Ba$_2$CeHgSe$_5$ (barium cerium mercury selenide) (space group Cmc2$_1$, orthorhombic)
functional: r²SCAN+rVV10
calculated energy gap: 0.56 eV

Ag2IrCl6 (space group R-3)
functional: HSE06
calculated energy gap: 0.14 eV